[HSE06] BaHg2 (Imma), Zn substituting for Hg, 1 in 16: DOS near EF (about ±0.4 eV) = 0.647 states/eV per atom
[HSE12s] Ge₆C (R3m, No. 160): DOS near EF (about ±0.4 eV) = 0.057 states/eV per atom
[optB88-vdW] Ti₂MnIr₂NiAl₂ (P-4m2, No. 115), Ru substitutional on Ir (RuIr) (site 1 of 2), 1/8 substitution: DOS near EF (about ±0.4 eV) = 0.510 states/eV per atom
[rMS-RPBEl] BaAg2Sb2 (Cmme): DOS near EF (about ±0.4 eV) = 0.316 states/eV per atom
[r2SCAN+SOC] Nb₂Pd₉Bi (P4/mmm, No. 123), Ta substitutional on Nb (TaNb), 1/4 substitution: DOS near EF (about ±0.4 eV) = 0.624 states/eV per atom
[LDA] Ta₂W₅MoN₈ (P1, No. 1), neutral W-site vacancy (VW) (site 2 of 5), 32 atoms/cell: DOS near EF (about ±0.4 eV) = 0.367 states/eV per atom
[HSE06] CrRh3 (Pm-3m), Fe substituting for Cr, 1 in 8: DOS near EF (about ±0.4 eV) = 0.727 states/eV per atom, spin polarisation near the Fermi level = 18.73 %, total spin magnetic moment of the cell = 18.95 Bohr magnetons, highest spin magnetic moment among all atomic sites = 3.846 Bohr magnetons
[HISS] Ag3Cu2 (I4/mmm), Li substituting for Cu, 1 in 10 (remark: doubtful): DOS near EF (about ±0.4 eV) = 0.191 states/eV per atom
[r2SCAN+SOC] Ba₃Au₂Zn₂P₄ (P-3m1, No. 164), Ag substitutional on Zn (AgZn), 1/8 substitution: DOS near EF (about ±0.4 eV) = 0.090 states/eV per atom
[BEEF-vdW] La₂O (P4/mmm, No. 123), C substitutional on O (CO), 1/8 substitution: DOS near EF (about ±0.4 eV) = 0.950 states/eV per atom
[HSE06] Pd5Te (Cmmm), neutral O interstitial, 36-atom cell: DOS near EF (about ±0.4 eV) = 0.455 states/eV per atom
[r²SCAN] Sc₆MoAs₂ (P-62m, No. 189), Lu substitutional on Sc (LuSc) (12-fold site), 1/18 substitution: DOS near EF (about ±0.4 eV) = 0.660 states/eV per atom
[HSE06] Sc₃Rh₂Al (P4/mmm, No. 123), neutral Rh-site vacancy (VRh), 24 atoms/cell: DOS near EF (about ±0.4 eV) = 0.418 states/eV per atom
[rVV10] Ti3VTe8 (R-3m), neutral N interstitial, 24-atom cell: DOS near EF (about ±0.4 eV) = 0.570 states/eV per atom, spin polarisation near the Fermi level = 22.53 %, total spin magnetic moment of the cell = 2.078 Bohr magnetons, highest spin magnetic moment among all atomic sites = 1.453 Bohr magnetons
[r2SCAN+D3(BJ)] NbW₃ (P4₂/mmc, No. 131): DOS near EF (about ±0.4 eV) = 0.611 states/eV per atom
[HSE06] Ta2Nb2RuCo7 (C2/m), Au substituting for Co (site 3 of 4), 1 in 21: DOS near EF (about ±0.4 eV) = 0.835 states/eV per atom